DFT results

Compound  Space group  Method  Formation energy [eV per atom]
rock-salt DyS  -  DFT-r2SCAN  -2.28
VNb₃O₅  P2₁/m  r2SCAN+U  -2.26
Y₄As₃Se  Pm3̄m  DFT-r2SCAN  -1.92
V₃Nb₃O₈  Cm  r2SCAN+U  -2.40